At the HSEsol level, copper aluminum disulfide (CuAlS$_{2}$) (space group Pmn2$_{1}$, no. 31) (remark: doubtful) shows an extinction coefficient at 193 nm of 0.855. According to SevenNet-0 (machine-learned potential), MoZnN$_{2}$ (space group P$\bar{3}$m1, no. 164) has a highest zone-centre vibration of the computed cell of 638.0 cm⁻¹ and an energy relative to the P63/mmc order of 166.1 meV/atom.